{"formula": "reaction Ni(CH2CHCH2)(Cp)* → Ni(CH2CHCH)(Cp)* + H* on Ni-terminated δ-Ni2Si(100) (axes b < a < c) precovered with 1.9 CH2CHCH2 per nm²", "case": "1.05 nm² cell", "xc": "rev-vdW-DF2", "remark": "this method missed its lab check on clean surfaces' barriers; the layer rearranges into a higher form than its reference, and a lower one may exist; an adsorbate's ring lies on the surface, and has nearly left its metal", "activation barrier relative to the adsorbed reactant [eV]": 0.74}
{"formula": "[TiOCl₂(OH)(H₂O)₂]⁻ + e⁻ ⇌ [TiCl₂(OH)₃(H₂O)]²⁻ (aq)", "xc": "r2SCAN-D4/SMD//B3LYP-D4 with no outer waters and a literature proton hydration energy", "remark": "the same calculation in ωB97M-V/SMD missed its lab check; the method's mean absolute error on like measurements is 0.26 V", "standard-state reduction potential referenced to SHE [V]": -1.49}
{"formula": "reactant complex of the gas-phase addition W((CH3)3CN)2(N(CH3)2)2 + SiH2Cl2 → W(SiH2ClNC(CH3)3)((CH3)3CN)(N(CH3)2)2Cl", "case": "singlet", "xc": "r2SCAN-D4//ωB97X-D3(BJ)", "remark": "not checked against measurements", "enthalpy change from the free reactants at 298 K [kJ mol⁻¹]": -17.3}
{"formula": "perfect crystal of hcp Ru", "case": "pulled normal to (10-11) at 0 K with the lateral lattice held and no shear, in its smallest cell, which allows no slip, tension positive", "xc": "DFT (PBEsol)", "σ_nn(ε = 18%) [GPa]": 49.9, "σ_nn(ε = 19.5%) [GPa]": 49.9, "σ_nn(ε = 20.25%) [GPa]": 49.8, "σ_nn(ε = 21%) [GPa]": 49.6, "σ_nn(ε = 24%) [GPa]": 47.9, "σ_nn(ε = 27%) [GPa]": 45.6}
{"formula": "clean GaAs(001)-c(4×4)β", "case": "reaction Bi(CH3)3(g) → Bi(CH3)2* + CH3* (dissociative adsorption) at the two atoms of one dimer (bare As and bare As), the dimer is the middle one of its block, 1.28 nm² cell", "xc": "r2SCAN+rVV10", "zero-point vibrational energy (ZPVE) correction to the barrier height, measured from the adsorbed state [eV]": -0.06, "difference in zero-point energy between the transition state and the separated reactants [eV]": -0.04, "change in the pre-reaction adsorption energy on including ZPE [eV]": 0.02, "change in zero-point energy from the separated reactants to the product [eV]": 0.05}
{"formula": "one additional La atom in a densified amorphous SiO₂ network", "case": "charge +1, Fermi level at mid-gap, mean over cells' lowest sites", "xc": "r2SCAN+rVV10 on r2SCAN geometries", "remark": "not checked against measurements; the glass is a bond-switching model", "incorporation energy with respect to bulk La [eV]": -2.10, "solution energy relative to an isolated La atom [eV]": -6.31}
{"formula": "perfect crystal of CsCl-type IrAl", "case": "pulled normal to (112) at 0 K with the lateral lattice held and no shear, in its smallest cell, which allows no slip", "xc": "DFT (r2SCAN)", "σ̄_lat at peak normal stress, tension positive [GPa]": 24.3}
{"formula": "the aqueous cleavage of the Ti-N bond of Ti(OOH)(OH)2-NHTi(OH)3 (a cluster model of titanium nitride in peroxide) by HF with H3O⁺", "case": "3 further explicit waters, etchant at 1 mol/L, its parts already together, a path on which the metal first binds the new group", "xc": "ωB97M-V/C-PCM//B3LYP-D4", "remark": "this method missed its lab check; the change with temperature is unreliable; the metal has fewer neighbors than in many solids, so may react far more easily than its film; the metal may hold too few waters; ωB97M-V's barriers on metals are below measured ones; forms with a further bridge, which can be much lower, were left out", "base-10 logarithm of the per-bond Eyring rate in s⁻¹ at 80 °C and a pre-associated etchant concentration of 1 mol L⁻¹": 8.3}
{"formula": "rearranged form of fluorinated β-Ga2O3(010), with terminal F and bridging F", "case": "recoil ejection of O from the surface, kick along the outward normal to the O atom, which has 4 O-Ga bonds to the surface and lies 3.01 Å below the highest atom, 1.37 nm² cell at 0 K, one trajectory after a recoil of 11.9 eV", "xc": "r2SCAN molecular dynamics", "ΔPE at 62.15 fs [eV]": 8.82, "ΔPE at 74.59 fs [eV]": 8.96, "ΔPE at 89.99 fs [eV]": 9.55}
{"formula": "amorphous In-Ga-Zn oxide (In:Ga:Zn = 4:1:1)", "case": "O atom (bonded to 2 In and 2 Ga at 1.83 to 2.45 Å), defect-free, quenched sample 6", "xc": "r2SCAN with semicore states", "remark": "such values missed their lab check; a learned potential made the glass", "¹⁷O quadrupole coupling C_Q (eQV_zz/h) [MHz]": -3.58}
{"formula": "[Ce(C₂H₃O₂)₂(H₂O)₆]2+ cation in aqueous media", "case": "bicapped square antiprismatic, singlet, ligand bound by 4 carboxyl O; ligand, in any protonation state: acetate", "xc": "B3LYP-D4/C-PCM with 12 explicit outer waters", "avg. d(Ce–O_carboxyl) [Å]": 2.484, "average cerium–water bond length [Å]": 2.490, "number of H-bonds donated to outer-shell waters": 11, "hydrogen-bond number N_HB (donor: outer waters, acceptor: solute)": 3}
{"formula": "AlP (space group F-43m) doped with 3.8×10²⁰ cm⁻³ Se occupying 1.56% of the P sublattice", "case": "periodic array of neutral dopants, at the undoped r2SCAN lattice, no spin-orbit coupling", "xc": "HSE06 on r2SCAN geometries", "remark": "this method missed its lab check", "optical mass for the same number of electrons added to the frozen bands of the undoped host [m₀]": 0.375, "unscreened free-carrier plasma energy from rigid filling of the undoped host's conduction bands to the same electron concentration [eV]": 1.18}
{"formula": "B-Nb2O5", "sg": "C2/c", "case": "interstitial N", "xc": "r2SCAN with HSE06 band edges", "remark": "a lower state may be missing; the guest may have taken a host atom's site; an unsure finite-size correction; the host's gap is unsure", "ε(+5/+3) − E_v [eV]": 1.96, "E_c − ε(+5/+3) [eV]": 2.10}
{"formula": "bare α-Al₂O₃ (0001) substrate", "case": "C atom (bonded to H, 2 C and N; one of 2 alike) of intact adsorbed SiH3(NiPr2), coverage 0.73 per nm²", "xc": "HSE06 ΔSCF on r2SCAN+rVV10 geometries", "remark": "not checked against measurements; at best metastable, as a reacted form is lower", "core-level C 1s binding-energy shift (relative to C bonded to H, N and 2 C in gaseous SiH3(NiPr2)) [eV]": -0.14}
{"formula": "gaseous HfCp(NMe2)3", "case": "name: (cyclopentadienyl)tris(dimethylamido)hafnium", "xc": "G0W0@ωB97X-D3(BJ)//ωB97X-D3(BJ)", "remark": "not checked against measurements", "binding energy of occupied level 1, counted from the highest, with levels of like energy grouped [eV]": 7.4, "binding energy of occupied level 2, counted from the highest, with levels of like energy grouped [eV]": 7.9, "binding energy of occupied level 3, counted from the highest, with levels of like energy grouped [eV]": 8.2, "binding energy of occupied level 4, counted from the highest, with levels of like energy grouped [eV]": 9.0, "binding energy of occupied level 5, counted from the highest, with levels of like energy grouped [eV]": 10.8, "binding energy of occupied level 6, counted from the highest, with levels of like energy grouped [eV]": 11.0}
{"formula": "AlN(101̄0) slab with a single H adsorbed on every top-layer N and a single OH on every top-layer Al", "case": "band of the Al-O stretch of OH bonded to Al (mixed with the motion of the slab's own bonds; 2 modes per cell) at the reacting site after the step O-H* + SiMe3(NMe2) → O-SiMe3* + HNMe2, 0.9 nm² cell", "xc": "DFT (PBEsol)", "remark": "the product may have lower forms", "intensity-weighted band center in the harmonic approximation [1/cm]": 758}
{"formula": "gas-phase dissociative electron attachment e⁻ + YCl2(OtBu) → YCl2 + OtBu⁻", "xc": "r2SCAN-D4//ωB97X-D3(BJ)", "remark": "not checked against measurements", "thermodynamic threshold (T = 0 K) [eV]": 3.28}
{"formula": "an O vacancy with added S near the interface of amorphous SiO2 on amorphous InGaZnO4", "case": "1.6 Å into the amorphous SiO2 from interface 1", "xc": "hybrid DFT (HSE06)", "remark": "one site in one model", "total spin moment in charge state 0 [Bohr magnetons]": 0.00, "nearest-neighbor distance of the S atom, to Si, charge state 0 [Å]": 2.124, "IAO partial charge on S (charge state 0) [e]": -0.48}
{"formula": "amorphous indium gallium zinc oxide with an atomic ratio of In:Ga:Zn = 1:3:6", "case": "O atom (bonded to 1 In, 1 Ga and 1 Zn at 1.82 to 2.12 Å) (the higher in coupling of 2 such), defect-free, quenched sample 8", "xc": "r2SCAN with semicore states", "remark": "such values missed their lab check; a learned potential made the glass", "¹⁷O quadrupole coupling C_Q (eQV_zz/h) [MHz]": 3.95}
{"formula": "freestanding anatase (I41/amd) TiO₂ (101) slab with 6 cation layers", "case": "2×1 cell, bare, doped with 1 Y for Ti and 1 interstitial H per 39 Å² cell, dopants in the outermost cation layer", "xc": "LDA on r2SCAN+rVV10 geometries", "remark": "not checked against measurements", "solution energy (taking up bixbyite Y2O3 and H2O and giving off rutile TiO2) [eV per Y]": -0.329, "vacuum-level offset of the doped film minus that of the undoped film (dopant-side face relative to the opposite face) [eV]": -1.46}
{"formula": "O2 Zr1(001) surface", "sg": "P4₂/nmc", "case": "tetragonal structure, 15.7 Å slab, cut between atomic planes 0.56 Å apart, with O outermost on both sides, reconstructed in a cell of 3.60 × 7.20 Å, for the O atom 1.84 Å below the outermost atom", "xc": "DFT (r2SCAN)", "partial charge from Bader analysis [e]": -1.34, "closest O-Zr contact [Å]": 2.044}
{"formula": "amorphous In-Ga-Zn oxide (In:Ga:Zn = 1:1:4)", "case": "Zn atom (bonded to 5 O; to 4 O without the defect; 3.95 Å from the defect) at interstitial H (charge -1; as H on metal; nearest metals Zn at 1.6 Å, Zn at 1.8 Å, Zn at 2.7 Å, Zn at 3.0 Å and Ga at 3.1 Å)", "xc": "DFT (r2SCAN)", "remark": "such values missed their lab check; a learned potential made the glass; usually not the lowest form at this charge", "⁶⁷Zn quadrupole coupling constant (C_Q) [MHz]": 16.2, "asymmetry parameter η of the electric field gradient tensor": 0.54}
{"formula": "HfSiO4", "sg": "I41/amd", "case": "F on O's site next to Ti on Hf's site, charge 0, spin 1/2, about Cs symmetry, nucleus: Si with 4 O at 1.63 to 1.64 Å, 3.58 Å from the atom with the most spin", "xc": "r2SCAN on HSE06 geometries", "N↑ − N↓ in the atom's Voronoi cell [electrons]": 0.001}
{"formula": "MgZnO₂ in space group Pmc2₁ doped to 2.6×10²¹ cm⁻³ with H on the O sublattice (6.25% of sites)", "case": "ordered alloy, periodic array of neutral dopants, site beside 2 Mg and 2 Zn, at the undoped r2SCAN lattice, site symmetry m, no spin-orbit coupling", "xc": "HSE06 on r2SCAN geometries", "remark": "this method missed its lab check; another form is close in energy, and other methods may prefer it", "computed dopant-induced band-gap change ΔE_g between host-derived band edges [eV]": 0.312}